Crystal; Case; Method; Remark; Result
amorphous HfO₂ surface bearing 6.7 OH groups per nm²; "reaction O-H* + MoO2Cl2 → O-MoO2Cl* + HCl at a full inhibitor layer of bis(dimethylamino)dimethylsilane (bound by SiMe2(NMe2)2 + H* → SiC4H12N* + C2H7N; 1.7 per nm²), less one molecule per cell,, 1.19 nm² cell, gas at 10 Pa"; transition-state theory on HSE06-D3(BJ)//r²SCAN+rVV10; "not checked against measurements; one patch of a glass that a learned potential made; with estimated vibrations"; "Arrhenius-form activation energy for release of the gaseous product from the surface at 400 °C 0.49 eV; log10 of the desorption rate constant of the gaseous product in s⁻¹ at 400 °C 12.0"
clean (111) surface of copper; "reaction C7H5O2* → C7H5O* + O* at a full inhibitor layer of benzoic acid (bound by PhCOOH → C7H5O2* + ½ H2; 5.4 per nm²), 1.48 nm² cell"; transition-state theory on r²SCAN+rVV10; "this method missed its lab check on layers' densities and losses; other bonds change too; with estimated vibrations"; "Arrhenius Ea of the forward reaction at 250 °C 2.30 eV; forward log10 A (A in s⁻¹, 250 °C) 13.2; log10 of the forward rate coefficient in s⁻¹ at 250 °C -9.0; log10(forward TOF / s⁻¹) at 250 °C, without the back reaction -9.0"
bare TiN(100) surface; "reaction C2F3O2* → CF3* + CO2 at a full inhibitor layer of CF3COOH (bound by CF3COOH → C2O2F3* + ½ H2; 5.6 per nm²), 1.78 nm² cell"; optB88-vdW//r²SCAN+rVV10; "r2SCAN+rVV10 missed its lab check on layers' densities and losses; a higher saddle may lie on the way"; activation energy barrier 2.80 eV
clean (110) surface of tungsten; "reaction HfCl4 → HfCl3* + Cl* at a full inhibitor layer of imidazole (bound by imidazole → C3H3N2* + ½ H2; 6.1 per nm²), less one molecule per cell,, 1.48 nm² cell, gas at 10 Pa"; transition-state theory on rev-vdW-DF2//r²SCAN+rVV10; "not checked against measurements; an unconfirmed saddle; the inhibitors move aside, over an unknown barrier; the product can fall back, so it assumes a further step that takes 1 s; with estimated vibrations"; "log10 of net reaction events per site per second at 150 °C, disregarding competing reactions -0.4; log10 of net reaction events per site per second at 250 °C, disregarding competing reactions -3.0; log10 of net reaction events per site per second at 350 °C, disregarding competing reactions -4.8"